Simulation summary

Q: What does r2SCAN shifted to the HSE06 gap give for CdZnO2 (P3m1)?
A: The calculated absorption onset relative to the band gap is 0.32 eV, the E_onset (direct absorption, α = 10/μm) is 2.48 eV, the linear absorption coefficient (direct transitions, 589 nm) is 5.7 per μm and the limiting efficiency of a 0.5-micrometre-thick solar cell based on the direct absorption spectrum is 22.6 %.

Q: What does DFT (r2SCAN) give for Mn2AlCr3Se8 (No. 166)?
A: The net magnetization is 0.73 T.

Task: estimate the r2SCAN+rVV10 result for RbTlAl2Br8 (No. 148).
Answer: average Rb Bader charge 0.88 e, average Tl Bader charge 0.74 e, average Al Bader charge 2.36 e and average Br Bader charge -0.79 e

Task: estimate the r2SCAN+U+rVV10 result for TlMn2Br6 (No. 162).
Answer: calculated band gap 0.3 eV